DFT results

GGA-PBEsol gives C3Lu2N6 (R-3c) a total (electronic + ionic) dielectric constant of 9.

r²SCAN+D4 predicts that CaInAlTe4 (P4/nbm) (remark: doubtful) has a total (electronic + ionic) dielectric constant of 14.

r²SCAN predicts that AlGa4In2N7 (Imm2) (remark: doubtful) has a total (electronic + ionic) dielectric constant of 11.

GGA-PBEsol gives scheelite-type ScVO4 (I41/a) (-1% biaxial strain in the (110) plane) a total (electronic + ionic) dielectric constant of 24.